DFT results

## monoclinic Na₂Tl₃Br₅ (space group C2/m, #12)
GW (G0W0 from r2SCAN) results
calculated band gap Eg: 4.22 eV

## ZnMg3S4 (space group Fmm2)
GW (G0W0 from HSE06) results
calculated band gap Eg: 5.05 eV

## cubic RuFeIrSi(110) surface (space group F4̄3m, #216), film thickness 8.3 Å
PBEsol+DMFT results
calculated band gap Eg: 0.00 eV

## trigonal BaV₂CoO₈(101̄0) surface (space group P3̄, #147), film thickness 13.4 Å
HSE06 results
calculated band gap Eg: 2.47 eV

## tetragonal MgHf₄In₅(101) surface (space group P4/mmm, #123), film thickness 12.2 Å
PBEsol results
calculated band gap Eg: 0.00 eV

## monoclinic Ag₂Ga₂SSe₃ (space group C2, #5)
r2SCAN+D3(BJ) results
calculated band gap Eg: 1.19 eV

## triclinic Ag₄B₄TeSSe₆ (space group P1, #1)
HSE06 results
calculated band gap Eg: 2.33 eV

## orthorhombic CrOCl (chromium(III) oxychloride) (space group Pmmn, #59)
r²SCAN results
calculated band gap Eg: 1.45 eV
experiment: band gap = 2.8 eV